First-principles data

OFR2 predicts that Au substituting for Pd (next to 3 Ca and 6 In) in CaPdIn [P31m] (1 in 9) has an average DOS within approximately ±0.4 eV of the Fermi level of 0.487 states/eV per atom.